## alpha-CsCl in Pm-3m, no. 221
B3LYP results
long-wavelength transverse optical (TO) phonon frequency: 69.8 cm-1
measured: zone-centre TO phonon 95.6 cm⁻¹